{"compound": "zinc-blende ZnS(110), with one H2S for each top Zn, a third of them split into SH and H", "system": "band of the S-H stretch of SH2 bonded to Zn (the 4th highest in wavenumber of 6 such; one mode per cell), 1.2 nm² cell", "method": "rev-vdW-DF2", "average interatomic distance in the bonds that stretch [Å]": 1.385}
{"compound": "reaction of F⁻(aq) with the low-k SiOCH model cluster SiF3-CH3 that breaks the Si–C bond", "system": "2 additional explicit water molecules, 1 M etchant, associative mechanism", "method": "LC-ωPBE-D3(BJ)/SMD//B3LYP-D4", "remark": "this method missed its lab check; no saddle was found, so a constrained structure stands in for it; in ωB97M-V/SMD it lies below a neighboring minimum, so is no barrier from that side", "first transition-state free energy referenced to the reactants at infinite separation (silicon–fluorine bond formation, 25 °C) [kJ mol⁻¹]": 33.4}
{"compound": "clean NiSi(010) surface (indexed in Pnma with b as the shortest axis)", "system": "surface Si atom (bonded to 4 Ni and Si, and to Cl of the adsorbate; 0.1 Å above the adsorbate-free surface's top heavy atom) beside intact adsorbed MoOCl4, adsorbate coverage of 0.89 per nm²", "method": "r²SCAN+rVV10", "remark": "the thin slab distorts; the surface is metastable, as it has a lower form; at best metastable, as a reacted form is lower", "length of the shortest silicon–nickel bond [Å]": 2.26, "longest Si–Ni bond length [Å]": 2.39, "silicon–silicon bond length [Å]": 2.48, "Si–Cl bond length to the adsorbate [Å]": 2.19}
{"compound": "sinoite (disilicon dinitride oxide)", "system": "oxygen vacancy, charge +1, spin 1/2, about Cs symmetry, nucleus: O with 2 Si at 1.62 to 1.63 Å, 3.68 Å from the atom with the most spin, mean of 2 alike", "method": "r²SCAN on HSE06 geometries", "remark": "this charge is never the stable one", "electric quadrupole interaction constant eQV_zz/h of O-17 [MHz]": -5.15, "Voronoi spin population of the atom [electrons]": 0.003}
{"compound": "the gas-phase dissociative electron attachment e⁻ + CoCl2(OH) → CoCl2⁻ + OH", "method": "CCSD(T)//ωB97X-D3(BJ)", "remark": "not checked against measurements", "thermodynamic energy threshold E_thr at 0 K [eV]": -0.45}
{"compound": "BuSH adsorbed on Mo(110), with half a layer of O in threefold hollows (2×1)", "system": "intact molecule, surface coverage 0.89 nm^-2", "method": "rev-vdW-DF2", "remark": "at best metastable, as a reacted form is lower in r2SCAN+rVV10", "shortest S_ads–Mo_surf bond distance [Å]": 2.60}
{"compound": "methylated amorphous SiO2 with 2.8 × 10¹⁴ Si-CH3/cm² and 1.4 × 10¹⁴ OH/cm² (SiOCH model)", "system": "bis(ethylbenzene)molybdenum adsorbed, 1.45 nm² of surface per supercell", "method": "HSE06-D3(BJ)//r²SCAN+rVV10", "remark": "not checked against measurements; one patch of a glass that a learned potential made; the slab may have a lower form", "E_ads of the molecule (negative = bound) [eV]": -0.99}
{"compound": "bixbyite indium(III) oxide", "system": "zinc substituting for indium, charge +1, spin 1, on the In site with 6 O at a mean 2.19 Å, about C2 symmetry, nucleus: In with 6 O at 2.13 to 2.29 Å, 4.79 Å from the atom with the most spin, mean of 2 alike", "method": "DD-PBE0 on HSE06 geometries", "remark": "a lower, rearranged state exists; the isotropic part lacks core polarization", "isotropic part of the ¹¹⁵In hyperfine interaction [MHz]": -24.4, "axial hyperfine parameter b for indium-115 (with A∥ = a + 2b) [MHz]": 0.80}
{"compound": "AlH2(N(CH3)2) adsorbed on Al-terminated θ-CuAl2(001)", "method": "RPBE//rev-vdW-DF2", "remark": "the same calculation in rev-vdW-DF2 missed its lab check; some starts fell apart, so it may be short-lived", "adsorption energy (negative values indicate binding) [eV]": -1.42, "formation energy w.r.t. Al(s) + CH4(g) + NH3(g) + H2(g) [eV]": 1.34}
{"compound": "Ta substituting for one Sc atom at a depth of 2.6 Å in Al/Sc-terminated Al3Sc(111)", "method": "BEEF-vdW on rescaled rev-vdW-DF2 geometries", "remark": "the same calculation in rev-vdW-DF2 missed its lab check on pure metals", "substitution energy E_sub (Ta on the Sc site, elemental solid reference states) [eV]": 0.69, "segregation energy E_seg with respect to the same type of site at a depth of 4.9 Å (negative if this site is favoured) [eV]": -0.17}
{"compound": "HfO2 in the tetragonal P42/nmc structure with Be replacing 3.12% of the cations, charge-balanced by vacancies on 1.56% of the O sites", "system": "epitaxially strained to the (001) plane of the polar phase at 0% biaxial strain, in its own lowest-energy orientation, single Hf31BeO63 SQS", "method": "LDA", "remark": "not checked against measurements; the tetragonal cell is distorted, and is tetragonal only on average", "pseudocubic short-axis length [Å]": 4.992, "bpc (apc ≤ bpc ≤ cpc) [Å]": 5.002, "length of the longest pseudocubic cell edge [Å]": 5.182}
{"compound": "clean α-Al2O3(0001) surface", "system": "Cl atom (bonded to Al of the surface) of reacted SiCl4 (split into Cl3Si (on Al and O) and Cl (on Al)), adsorbate coverage of 0.73 per nm²", "method": "r²SCAN+rVV10", "remark": "other products may be lower", "Cl–Al bond length to the surface [Å]": 2.14, "height h above the top non-H atom of the adsorbate-free slab [Å]": 2.6}
{"compound": "gas-phase MoOCl4···SiH(OSiH3)3 reactant complex leading to MoO(Si(OSiH3)3)Cl3 + HCl", "system": "singlet; second reactant: a molecular model of a hydride; surface modeled: silica", "method": "r²SCAN-D4//ωB97X-D3(BJ)", "remark": "not checked against measurements", "enthalpy relative to the separated reactants at 298 K [kJ mol⁻¹]": -34.8}
{"compound": "tantalum (Ta)", "space_group": "Im-3m, cubic", "system": "randomly distributed Si_Ta substitutional defects, 6.0 for every 100 atomic sites of the perfect crystal", "method": "PBEsol", "g(EF), electronic density of states per atom at the Fermi level [states/(eV atom)]": 1.1}
{"compound": "S at the coincidence interface of Ir(111) with N-terminated TiN(111)", "system": "substituting for Ir 0.9 Å from the interface plane, one solute atom per 1.02 nm², matched at 16:13 surface cells, rotated by 13.9°, TiN strained by 0.8% and 0.8%", "method": "r2SCAN", "remark": "not checked against measurements; an idealized interface, with no sites tried inside the TiN", "energy change on moving the solute from a substitutional site in bulk Ir to the segregation site [eV]": -2.49}
{"compound": "atomic F adsorbed on bare θ-TaN(0001), ending in Ta", "system": "1.12 adsorbates per nm²", "method": "r²SCAN+rVV10", "remark": "this method missed its lab check; the surface is metastable, as it has a lower form", "E_ads (negative for stable adsorption) [eV]": -6.16, "energy of adsorption from half an isolated F2 molecule [eV]": -5.30}
{"compound": "C5H5 overlayer on Si-terminated CoSi2(111)", "system": "slab area 1.12 × 10⁻¹⁴ cm² per cell", "method": "RPBE//rev-vdW-DF2", "remark": "not checked against measurements; lies above a mixture of thinner and denser layers in rev-vdW-DF2; the thin slab's top layer has slid", "adlayer formation energy per adsorbate at 4.5/nm², with gaseous CH4 and H2 as reference states [eV]": 7.62}
{"compound": "Ta2N", "space_group": "P-31m", "system": "interstitial Cl, most stable site, Cl taken from Cl2 gas", "method": "RPBE on rescaled r²SCAN geometries", "remark": "not checked against measurements; the lowest interstitial has a host atom off its site, which may take a high barrier to reach", "heat of solution without zero-point correction [eV]": 5.67, "solution energy including r2SCAN zero-point energy [eV]": 5.72}
{"compound": "amorphous Si3N4 with 4.3×10¹⁴ cm⁻² NH2 and 4.3×10¹⁴ cm⁻² NH", "system": "reaction C5H7O2* + H* → Hacac at a full inhibitor layer of acetylacetone (enol) (bound by Hacac + NH2* → C5H7O2* + NH3; 3.4 per nm²), 1.16 nm² of surface per supercell", "method": "ωB97M-V//r²SCAN+rVV10", "remark": "r2SCAN+rVV10 missed its lab check on layers' densities and losses; its edge-sharing tetrahedra may be unusually reactive; one patch of a glass that a learned potential made; the product isn't quite the equation's; the slab has a lower form", "reaction energy including product desorption [eV]": 4.01}
{"compound": "a-InGaZnO4", "system": "O atom (bonded to 2 In, 1 Ga and 1 Zn; 3.53 Å from the defect) at an O vacancy (charge 0; the missing O was bonded to 1 In and 3 Ga; nearest metals Ga at 1.8 Å, Ga at 2.3 Å, Ga at 2.3 Å, In at 2.4 Å and Ga at 3.6 Å)", "method": "r2SCAN", "remark": "not checked against measurements; a learned potential made the glass; it may ionize in a larger cell; with the core hole its sign may differ", "ΔEB(O 1s, initial state) with respect to the pristine-film O average [eV]": -0.30, "O 1s binding energy shift without final-state effects, relative to the same atom in the absence of the defect [eV]": 0.03}
{"compound": "H2O adsorbed on Si(111), with one OH on each top Si atom", "system": "coverage 0.87 per nm², intact", "method": "r²SCAN+rVV10", "remark": "an idealized termination", "Q_Bader(adsorbate), net [e]": 0.01, "VL shift upon adsorption [eV]": 0.31}
{"compound": "BuNH2 adsorbed on TiN(111), with a full layer of NH in the places of the next N", "system": "intact molecule, surface coverage 1.08 nm^-2", "method": "rev-vdW-DF2", "remark": "not checked against measurements; an idealized termination", "E_ads (negative for stable adsorption) [eV]": -0.49}
{"compound": "Al3Zr", "space_group": "I4/mmm", "system": "interstitial O, D023 structure", "method": "PBEsol + defect scattering theory", "remark": "not checked against measurements", "direction-averaged residual resistivity per atomic percent in the dilute limit [μΩ cm per at.%]": 37.2}
{"compound": "polar orthorhombic (Pca21) Hf0.5Zr0.5O2 with C on 6.25% of the cation sites", "system": "stress-free, one quasi-random Hf15Zr15C2O64 cell", "method": "HSE06 on r²SCAN+rVV10 geometries", "remark": "not checked against measurements", "theoretical band gap (counting any defect levels) [eV]": 5.3}